DFT results

Compound & System & Method & Remark & Result \\
\hline
a-SiO$_{2}$ with 4.1 surface OH sites per nm² & band of the rock of CH3 bonded to C (mixed with the C-C stretch of CH3 bonded to C; the higher in wavenumber of 2 such; 2 modes per cell) at the reacting site after the step O-H* + O-Hf(NEtMe)3* → (O)2Hf(NEtMe)2* + HNEtMe (earlier: Hf(NEtMe)4 binds at O-H and loses NEtMe as HNEtMe), 1.5 nm² cell & PBEsol & not checked against measurements; one small patch, and a learned potential made the glass; the product may have lower forms; rough, from few k-points & in-plane IR intensity per cell (x + y) 4.0 km/mol \\
(NH$_{2}$ + H)/Si(100)-(2×1) with one pair on every dimer and all pairs oriented alike along the row & band of the antisymmetric Si-N stretch of NH bonded to two Si (one mode per cell) at the reacting site after the step N-H* + SiMe3(NMe2) → N-SiMe3* + HNMe2, 1.2 nm² cell & r2SCAN+rVV10 & not checked against measurements; this method's intensities are noisy on Si and Ge, and weak ones by twofold or more; the product may have lower forms & surface-normal component of the infrared intensity per cell 120 km/mol \\
(0001)-oriented β-Si$_{3}$N$_{4}$ with 6.0 NH$_{2}$ and 6.0 NH surface species per nm² & band of the scissor of NH2 bonded to Si (one mode per cell) at the reacting site after the step N-H* + SiMe3Cl → N-SiMe2Cl* + CH4, 1.5 nm² cell & PBEsol & not checked against measurements; the product may have lower forms; rough, from few k-points & in-plane IR intensity per cell (x + y) 15 km/mol \\